{"formula": "RhGeTe", "sg": "Pbca", "xc": "r2SCAN+rVV10", "volumetric mass density [g cm⁻³]": 8.55, "energy relative to competing phases [meV atom⁻¹]": -60, "cohesive energy of the solid [eV/atom]": 4.66}
{"formula": "Cd2SeS", "sg": "P3m1", "xc": "r²SCAN", "volumetric mass density [g cm⁻³]": 5.16, "energy relative to competing phases [meV atom⁻¹]": 8, "cohesive energy of the solid [eV/atom]": 2.68}
{"formula": "Zr5Ge2Te4", "sg": "R-3m", "xc": "r2SCAN+D4", "volumetric mass density [g cm⁻³]": 6.83, "energy relative to competing phases [meV atom⁻¹]": 54, "Fermi-level density of states [per eV per atom]": 0.60}
{"formula": "Tm2S3", "sg": "Pnma", "expt.": "density = 6.83 g/cm³ (III, Sb2S3 type, single crystal, directly measured density)", "xc": "r2SCAN+rVV10", "volumetric mass density [g cm⁻³]": 7.09, "energy relative to competing phases [meV atom⁻¹]": -32}
{"formula": "K2SbO2(PO4)", "sg": "Pnma", "expt.": "density = 3.53 g/cm³ (orthorhombic, X-ray density from cell)", "xc": "r²SCAN", "volumetric mass density [g cm⁻³]": 3.54, "energy relative to competing phases [meV atom⁻¹]": -8, "cohesive energy of the solid [eV/atom]": 4.62}
{"formula": "ScNi4As2", "sg": "P4_2/mnm", "xc": "r²SCAN", "volumetric mass density [g cm⁻³]": 7.76, "energy relative to competing phases [meV atom⁻¹]": -20, "cohesive energy of the solid [eV/atom]": 4.65, "Fermi-level density of states [per eV per atom]": 0.62}
{"formula": "CaBi2", "sg": "Cmcm", "xc": "GGA-PBEsol", "volumetric mass density [g cm⁻³]": 8.50, "energy relative to competing phases [meV atom⁻¹]": -26, "Fermi-level density of states [per eV per atom]": 0.32}
{"formula": "TiO(SO4)", "sg": "Pnma", "expt.": "TiO(SO4) (orthorhombic, Pmn21): density = 2.96 g/cm³", "xc": "r²SCAN", "volumetric mass density [g cm⁻³]": 2.76, "energy relative to competing phases [meV atom⁻¹]": 6, "cohesive energy of the solid [eV/atom]": 5.33}
{"formula": "Er5Ge3C", "sg": "P6_3/mcm", "xc": "r²SCAN", "volumetric mass density [g cm⁻³]": 9.13, "energy relative to competing phases [meV atom⁻¹]": 15, "Fermi-level density of states [per eV per atom]": 0.68}
{"formula": "Ti2Pd3", "sg": "Cmcm", "xc": "r²SCAN", "volumetric mass density [g cm⁻³]": 8.94, "energy relative to competing phases [meV atom⁻¹]": -1, "cohesive energy of the solid [eV/atom]": 4.95, "Fermi-level density of states [per eV per atom]": 0.67}
{"formula": "Er2Cu2In", "sg": "P4/mbm", "xc": "r²SCAN", "volumetric mass density [g cm⁻³]": 9.44, "energy relative to competing phases [meV atom⁻¹]": -38, "Fermi-level density of states [per eV per atom]": 0.76}
{"formula": "Ba2ZnSi2O7", "sg": "C2/c", "expt.": "Ba2ZnSi2O7 (C2/c): density = 4.75 g/cm³ (Eu-doped)", "xc": "r²SCAN", "volumetric mass density [g cm⁻³]": 4.72, "energy relative to competing phases [meV atom⁻¹]": -18, "cohesive energy of the solid [eV/atom]": 5.90}
{"formula": "RbPrTe4", "sg": "P4/nbm", "xc": "r²SCAN", "volumetric mass density [g cm⁻³]": 5.41, "energy relative to competing phases [meV atom⁻¹]": -2}
{"formula": "La2GeAs", "sg": "Cmcm", "xc": "r²SCAN", "volumetric mass density [g cm⁻³]": 6.13, "energy relative to competing phases [meV atom⁻¹]": 19, "cohesive energy of the solid [eV/atom]": 5.02, "Fermi-level density of states [per eV per atom]": 0.42}
{"formula": "rock-salt GdBi", "xc": "r²SCAN", "volumetric mass density [g cm⁻³]": 9.36, "energy relative to competing phases [meV atom⁻¹]": -208, "cohesive energy of the solid [eV/atom]": 4.24, "Fermi-level density of states [per eV per atom]": 0.11}
{"formula": "SrSn3Se4", "sg": "Cmmm", "xc": "r²SCAN", "volumetric mass density [g cm⁻³]": 5.54, "energy relative to competing phases [meV atom⁻¹]": 64, "cohesive energy of the solid [eV/atom]": 3.58}
{"formula": "Sc3Se3S", "sg": "I4_132", "xc": "r2SCAN+rVV10", "volumetric mass density [g cm⁻³]": 4.42, "energy relative to competing phases [meV atom⁻¹]": 26, "cohesive energy of the solid [eV/atom]": 5.43, "Fermi-level density of states [per eV per atom]": 0.41}
{"formula": "Mg2Ni4C", "sg": "I4_1/amd", "xc": "r²SCAN", "volumetric mass density [g cm⁻³]": 6.05, "energy relative to competing phases [meV atom⁻¹]": 40, "cohesive energy of the solid [eV/atom]": 4.36, "Fermi-level density of states [per eV per atom]": 0.53}
{"formula": "Ho2Pt8B", "sg": "Pm", "xc": "r²SCAN", "volumetric mass density [g cm⁻³]": 17.71, "energy relative to competing phases [meV atom⁻¹]": 53, "Fermi-level density of states [per eV per atom]": 0.48}
{"formula": "Sc5Ru", "sg": "Cmmm", "xc": "r²SCAN", "volumetric mass density [g cm⁻³]": 4.21, "energy relative to competing phases [meV atom⁻¹]": 171, "cohesive energy of the solid [eV/atom]": 4.49, "Fermi-level density of states [per eV per atom]": 0.75}
{"formula": "Mn6RhPt", "sg": "P4/mmm", "xc": "r²SCAN", "volumetric mass density [g cm⁻³]": 9.18, "energy relative to competing phases [meV atom⁻¹]": 14, "cohesive energy of the solid [eV/atom]": 4.20, "Fermi-level density of states [per eV per atom]": 0.38}
{"formula": "Sb3AsTe6", "sg": "P2_1/m", "xc": "r2SCAN+rVV10", "volumetric mass density [g cm⁻³]": 5.96, "energy relative to competing phases [meV atom⁻¹]": 42, "cohesive energy of the solid [eV/atom]": 2.70}
{"formula": "LiCrP2O7", "sg": "C2", "expt.": "LiCrP2O7 (P21): density = 3.09 g/cm³ (calculated from X-ray cell, X-ray diffraction)", "xc": "r2SCAN+U", "volumetric mass density [g cm⁻³]": 3.41, "energy relative to competing phases [meV atom⁻¹]": -19}
{"formula": "Cu2InAlSe4", "sg": "I-4", "xc": "r²SCAN", "volumetric mass density [g cm⁻³]": 5.27, "energy relative to competing phases [meV atom⁻¹]": 4, "cohesive energy of the solid [eV/atom]": 3.64}
{"formula": "TbHoFe4", "sg": "F-43m", "xc": "r²SCAN", "volumetric mass density [g cm⁻³]": 9.31, "Fermi-level density of states [per eV per atom]": 0.88}
{"formula": "MgAs2", "sg": "I4122", "xc": "r2SCAN+rVV10", "volumetric mass density [g cm⁻³]": 4.04, "energy relative to competing phases [meV atom⁻¹]": 48, "cohesive energy of the solid [eV/atom]": 3.06}
{"formula": "skutterudite Ge3Ir2S3", "expt.": "IrGe1.5S1.5 (alloy, skutterudite-type, ordered anions, R-3): density = 8.12 g/cm³ (298 K, X-ray density)", "xc": "r²SCAN", "volumetric mass density [g cm⁻³]": 8.01, "energy relative to competing phases [meV atom⁻¹]": -104, "cohesive energy of the solid [eV/atom]": 4.93}
{"formula": "olivine-type LiInSiO4", "xc": "r²SCAN", "volumetric mass density [g cm⁻³]": 4.60, "energy relative to competing phases [meV atom⁻¹]": -10, "cohesive energy of the solid [eV/atom]": 5.36}
{"formula": "α-ThSi2-type LaSi2", "sg": "I41/amd", "expt.": "density = 5.1 g/cm³", "xc": "r²SCAN", "volumetric mass density [g cm⁻³]": 4.94, "energy relative to competing phases [meV atom⁻¹]": -13, "cohesive energy of the solid [eV/atom]": 5.13, "Fermi-level density of states [per eV per atom]": 0.44}
{"formula": "K2CdIn7", "sg": "P-4m2", "xc": "r²SCAN", "volumetric mass density [g cm⁻³]": 5.59, "energy relative to competing phases [meV atom⁻¹]": 11, "cohesive energy of the solid [eV/atom]": 2.18, "Fermi-level density of states [per eV per atom]": 0.36}
{"formula": "LiZrSe2", "sg": "P-3m1", "xc": "r2SCAN+rVV10", "volumetric mass density [g cm⁻³]": 5.34, "energy relative to competing phases [meV atom⁻¹]": 17, "cohesive energy of the solid [eV/atom]": 4.81, "Fermi-level density of states [per eV per atom]": 0.39}
{"formula": "Pt3Ge2", "sg": "Cmcm", "xc": "r²SCAN", "volumetric mass density [g cm⁻³]": 14.99, "energy relative to competing phases [meV atom⁻¹]": 10, "cohesive energy of the solid [eV/atom]": 5.40, "Fermi-level density of states [per eV per atom]": 0.36}